DFT results

[r2SCAN+rVV10] monoclinic LiFeAl2O6 (010) surface in C2/m, slab thickness = 4.2 Å (remark: not the ground state): conduction band minimum below the vacuum level = 5.4 eV
[SCAN+rVV10] AgBS2, slab model of the (100) surface, with a thickness of about 13 Å, orientation given in the ordered crystal's own axes: conduction band minimum below the vacuum level = 4.3 eV
[r2SCAN] monoclinic BaCuBiTe3 (010) surface in P21/m, slab thickness = 13.2 Å: conduction band minimum below the vacuum level = 3.5 eV
[HSE06+D3] triclinic Bi3Sb3S4Te5 in P1, freestanding sheet, 2 monolayers (remark: doubtful): conduction band minimum below the vacuum level = 4.2 eV
[r2SCAN] orthorhombic InGaNAs (110) surface in Pmc21, slab thickness = 6.6 Å: conduction band minimum below the vacuum level = 4.2 eV
[HISS+SOC] trigonal PbAl2ZrO6 (11-20) surface in P-3m1, slab thickness = 6.9 Å: conduction band minimum below the vacuum level = 2.3 eV
[r2SCAN] LaCN2F, slab model of the (110) surface, roughly 13 angstroms thick, using the ordered phase's crystallographic axes, outermost fluorine atoms replaced by hydrogen: conduction band minimum below the vacuum level = 2.3 eV
[r2SCAN+D3(BJ)] monoclinic MgZn3S4 (010) surface in Cm, slab thickness = 9.6 Å: conduction band minimum below the vacuum level = 3.2 eV
[r2SCAN+D3(BJ)] orthorhombic Ca2MgAsSb (100) surface in Cmc21, slab thickness = 8.8 Å: conduction band minimum below the vacuum level = 2.8 eV
[HSE06] Ge2O3, substitutional Se on the O site in a sheet, 1 in every 18 substituted (remark: doubtful): conduction band minimum below the vacuum level = 2.1 eV
[PBEsol+U] orthorhombic BeZnTe2 (010) surface in Pna21, slab thickness = 16.5 Å: conduction band minimum below the vacuum level = 3.3 eV
[PBEsol] La2Ni2AsP in P-6m2, (11-20) surface, 6.1 Å film: conduction band minimum below the vacuum level = 3.3 eV
[MS1] Bi3InSb2Te9, neutral Te vacancy (site 2 of 9) in a sheet, supercell of 30 atoms (remark: doubtful): conduction band minimum below the vacuum level = 4.5 eV
[r2SCAN] trigonal MgZn3Te4 (11-20) surface in P3m1, slab thickness = 10.8 Å: conduction band minimum below the vacuum level = 3.1 eV
[r2SCAN] rhombohedral Cd5Se3Te2 (010) surface in R3m, slab thickness = 8.8 Å: conduction band minimum below the vacuum level = 4.0 eV
[PBEsol] Mo2SSeTe2, neutral Se vacancy in a sheet, supercell of 36 atoms (remark: doubtful): conduction band minimum below the vacuum level = 4.3 eV
[HSE06] SrMn2F6 in C2/m, (010) surface, 8.1 Å film (remark: not the ground state): conduction band minimum below the vacuum level = 1.8 eV
[HSE06] tetragonal CaB2C2 (100) surface in I4/mcm, slab thickness = 5.3 Å: conduction band minimum below the vacuum level = 2.5 eV
[PBEsol+D3(BJ)] orthorhombic B2NP (110) surface in Pmc21, slab thickness = 10.0 Å: conduction band minimum below the vacuum level = 4.2 eV
[r2SCAN] alpha-cristobalite germania (101) surface, slab thickness = 12.3 Å: conduction band minimum below the vacuum level = 4.9 eV
[r2SCAN] MnCr2O8, freestanding sheet: conduction band minimum below the vacuum level = 7.1 eV
[r2SCAN+D3(BJ)] orthorhombic Ca2CdO3 (001) surface in Immm, slab thickness = 10.0 Å: conduction band minimum below the vacuum level = 1.6 eV
[HSE06] monoclinic Bi3AsS3 (010) surface in P21/m, slab thickness = 10.3 Å: conduction band minimum below the vacuum level = 4.4 eV
[PBEsol+D3] Hg4ZnSe2Te3 in Imm2, (100) surface, 4.4 Å film: conduction band minimum below the vacuum level = 3.7 eV